* Cs3Sm7Te12 (space group Pmn21): HSEsol (remark: 4f moments left out) magnetic moment 0.00 μB per atom
* FeRhO2(SO4) (space group No. 14): r²SCAN+U+rVV10 magnetic moment 0.00 μB per atom
* Co2Al3 (space group No. 139): r²SCAN (remark: the magnetic order is undecided) magnetic moment 0.00 μB per atom
* Cr2Si (space group No. 157): r²SCAN magnetic moment 0.08 μB per atom
* MgBe3O4 (space group No. 121): HSE magnetic moment 0.00 μB per atom
* CeMnO3 (space group Pnma): r²SCAN+U (remark: the magnetic order is undecided) magnetic moment 1.00 μB per atom
* YAu3P2 (space group No. 11): r²SCAN+rVV10 magnetic moment 0.00 μB per atom
* InVO3 (space group No. 57): r²SCAN+U magnetic moment 0.00 μB per atom
* HfSnN2 (space group No. 166): r²SCAN magnetic moment 0.00 μB per atom
* RuOI2 (space group No. 71): r²SCAN+rVV10 magnetic moment 0.00 μB per atom
* MgSnBi2 (space group No. 10): r²SCAN+rVV10 magnetic moment 0.00 μB per atom
* CuCd4O5 (space group No. 87): r²SCANh (remark: the magnetic order is undecided) magnetic moment 0.00 μB per atom
* BaCu3O4 (space group Cmmm): r²SCAN magnetic moment 0.00 μB per atom
* Fr5BiH2 (space group No. 72): r²SCAN+rVV10 magnetic moment 0.00 μB per atom
* BiMg2Se3F (space group No. 187): r²SCAN+rVV10 magnetic moment 0.00 μB per atom
* InAlO (space group No. 74): r²SCAN magnetic moment 0.00 μB per atom